Calculated properties

## amorphous HfSiO4, reaction Si-O + CH3OH → Si-OCH3 + H-O of one molecule with one Si-O bond, at one 1.63 Å bond picked as typical, with the attacked Si bonded to 4 O, and the leaving O to 1 Si and 1 Hf at an angle of 137° to the bond
transition-state theory on r²SCAN+rVV10 results
remark: not checked against measurements; a learned potential made the glass; other bonds change too; may be several orders of magnitude too high; the search is unsure in glasses with a metal; the highest of 2 saddles; the attacked bond doesn't fully break; a higher saddle may lie on the way; no tunnelling or back reaction
log₁₀ k_eff (effective rate per bond in s⁻¹, equilibrium with 1 bar gas, 25 °C): -32.9